DFT results

Formula & Symmetry & Case & Method & Remark & Pair interaction energy E_int (negative values indicate attraction) [eV] \\
\hline
Sc6Al2PO11 & #1 & closely spaced dopants & r²SCAN+rVV10 & doubtful: it includes the strain energy of another functional's geometry & -3.529 \\
Mg6W3O14N & #1 & pair in the far arrangement & PET-OMat-S (machine-learned potential) & - & 0.340 \\